DFT results

- C5 Ge1 Si4 (C2), neutral Li in an interstitial position (Li_i), 40-atom supercell, elemental reference states: r2SCAN ΔEf 2.25 eV